First-principles data

Crystal	Case	Functional	Shortest C-Cu bond length between adsorbate and surface [Å]
CF2 adsorbed on the clean Cu(110) surface	molecularly adsorbed at 0.93 per nm²	rev-vdW-DF2	1.99